Li₂AgSbBr₆ (#225); SevenNet-l3i5 (machine-learned potential); volume: 34.8 Å^3/atom
ZnIn₄SnN₆ (#8); GGA-PBE; volume: 15.4 Å^3/atom